DFT results

compound & space group & case & method & remark & result \\
\hline
clean m-HfO2(001) & - & F atom (in F4Mo; bonded to Mo, and to 2 Hf of the surface) of reacted MoF6 (split into F4Mo (on Hf and O) and 2 × F (on Hf)), coverage 0.95 per nm² & HSE06 ΔSCF on r²SCAN+rVV10 geometries & not checked against measurements; the surface is metastable, as it has a lower form; other products may be lower & core-level F 1s binding-energy shift (relative to F bonded to Mo in gaseous MoF6) -1.66 eV \\
clean Ge(100)-p(2×2) surface with asymmetric dimers & - & F atom (bonded to C; one of 3 alike) of intact adsorbed CF3COOH, coverage 0.78 per nm² & PBEsol ΔSCF on r²SCAN+rVV10 geometries & not checked against measurements & core-level F 1s binding-energy shift (relative to F bonded to C in gaseous CF3COOH) -2.23 eV \\
Si(111), with one H on each top Si atom & - & F atom (in ClF, which has no bond to the surface; bonded to Cl) of reacted ClF3 (split into ClF (with no bond to the surface) and 2 × F (on Si)), coverage 0.87 per nm² & PBEsol ΔSCF on r²SCAN+rVV10 geometries & not checked against measurements; other products may be lower; less sure, as electrons probably drifted into a level that the hole pulls down; a charge-transfer final state, so the main line may lie higher & core-level F 1s binding-energy shift (relative to F bonded to Cl in gaseous ClF3, a mean over 3 such atoms) -3.66 eV \\
clean GaN(10-10) surface & - & F atom (bonded to Mo, and to Ga of the surface; F-Mo 2.11 Å, F-surface Ga 2.04 Å; one of 2 alike) of intact adsorbed MoF6, coverage 1.01 per nm² & HSE06 ΔSCF on r²SCAN+rVV10 geometries & not checked against measurements & core-level F 1s binding-energy shift (relative to F bonded to Mo in gaseous MoF6) -3.66 eV \\
p(2×2) asymmetric-dimer phase of clean Si0.5Ge0.5(100) & - & F atom (bonded to C; one of 6 alike) of intact adsorbed hexafluorobutadiene, coverage 0.82 per nm² & PBEsol ΔSCF on r²SCAN+rVV10 geometries & not checked against measurements; one random arrangement of the alloy & core-level F 1s binding-energy shift (relative to F bonded to C in gaseous C4F6, a mean over 6 such atoms) -3.16 eV \\
CaF2 & Fm-3m & Ca vacancy defect next to a La dopant on a Ca site (Vac_Ca–La_Ca), charge -1, atom: F with 1 La at 2.30 Å and 2 Ca at 2.30 Å, 2.3 Å from the defect & PBEsol ΔSCF on r²SCAN geometries & such values missed their lab check, which had only other elements & core-level F 1s binding-energy shift (relative to the perfect crystal) -0.44 eV \\
clean In2O3(111) (bixbyite, space group Ia-3) & - & F atom (in F5W; bonded to W; F-W 1.83 Å; one of 2 alike) of reacted WF6 (split into F5W (on In and O) and F (on In)), coverage 0.56 per nm² & r²SCAN ΔSCF on r²SCAN+rVV10 geometries & not checked against measurements; other products may be lower; less sure, as electrons probably drifted into a level that the hole pulls down & core-level F 1s binding-energy shift (relative to F bonded to W in gaseous WF6) -1.82 eV; final-state (screening) part of the F 1s shift (relative to F bonded to W in gaseous WF6) -1.22 eV \\
clean NiAl(110) surface & - & F atom (bonded to Ta; one of 3 alike) of intact adsorbed TaF5, coverage 1.08 per nm² & RPBE ΔSCF on r²SCAN+rVV10 geometries & not checked against measurements & core-level F 1s binding-energy shift (relative to F bonded to Ta in gaseous TaF5, a mean over 5 such atoms, after adding the adsorbate-free surface's work function) -3.39 eV \\